Simulation summary

Crystal & Symmetry & Theory & Result \\
\hline
C$_{8}$H$_{13}$NO$_{3}$S & P2$_{1}$ & r2SCAN+rVV10 & volume 9.2 Å³ per atom \\
TaRh & P4/mmm & r2SCAN & colour CIELAB (L*) 81; colour CIELAB (a*) -4; colour CIELAB (b*) 0.00; colour CIELAB (C*) 4 \\
ScMoB$_{4}$ & P6/mmm & r2SCAN & quadrupole coupling size (Mo) 1.11 MHz; highest NQR line (Mo) 0.334 MHz; field gradient Vzz (B) 0.25 ×10²¹ V/m²; field gradient's asymmetry (B) 0.00; quadrupole coupling size (B) 0.247 MHz; highest NQR line (B) 0.123 MHz \\
BaAgIn$_{2}$Ga & I4mm & r2SCAN & states at the Fermi level per eV per atom of its element (Ba 5d) 0.43; states at the Fermi level per eV per atom of its element (Ag 4d) 0.054; states at the Fermi level per eV per atom of its element (In 5s) 0.074; states at the Fermi level per eV per atom of its element (In 5p) 0.34; states at the Fermi level per eV per atom of its element (Ga 4s) 0.028; states at the Fermi level per eV per atom of its element (Ga 4p) 0.36 \\
Na$_{3}$MoO$_{4}$Cl & P4/nmm & r2SCAN shifted to the HSE06 gap & refractive index at long wavelengths 1.72; electronic permittivity 2.97; refractive index at 589 nm 1.75; birefringence at long wavelengths 0.032; birefringence at 589 nm 0.035; Abbe number 35 \\
Sr$_{2}$MgPtO$_{6}$ & Fm$\bar{3}$m & r2SCAN & wavelength (dip in reflectance) 540 nm; reflectance (dip in reflectance) 4 % \\
FeRhAs6 & C2/m & HSE06 & computed band gap 0.00 eV \\
ZnInSb$_{2}$ & I$\bar{4}$2d & r2SCAN+rVV10 & shear modulus 6.4 GPa; Young's modulus 18.4 GPa; Poisson ratio 0.44; density 5.73 g/cm³; hydrostatic bulk modulus 48.4 GPa; universal anisotropy index 2.0 \\